First-principles data

1. C2 In1 Lu6 Zn1 (space group P4/mmm): PBEsol cell parameter a 4.699 Å, lattice constant c 9.424 Å, density 10.01 g/cc, mean nearest-neighbor separation 2.545 Å
2. Li1 O5 P1 V1 (space group Aem2): PBE+U net magnetic moment μ 0.12 μ_B/atom
3. Cu3 Mn3 P2 Sb1 (space group P-6): MACE-MPA-0 (machine-learned potential) (remark: not the ground state) lowest Γ-point phonon frequency excluding acoustic modes (imaginary reported as negative) 75.44 cm^-1
4. CuSnO2 (space group P4mm): SCAN density of states within about 0.2 eV of the Fermi energy 0.399 states/eV per atom, mean Fermi speed 3.629 10⁵ m/s
5. Al3 As1 P2 (space group Imm2): PBEsol lowest Γ-point phonon frequency excluding acoustic modes (imaginary reported as negative) 105.7 cm^-1, orientationally averaged electronic relative permittivity ε_r,∞ 8.732
6. Bi1 Li2 O6 Sb1 (space group P4/m), at p = 12 GPa: PBE electron effective mass m* 0.23 m0
7. Al1 In2 P3 (space group I-4m2): PBE cell volume per atom 24.4 Å³/atom
8. GeSi11 (space group Cm), -2.4% biaxial strain in the (001) plane, other dimensions held: LDA (remark: doubtful: the gap is so narrow that the bands may be crossed or inverted) computed E_g^dir 0.633 eV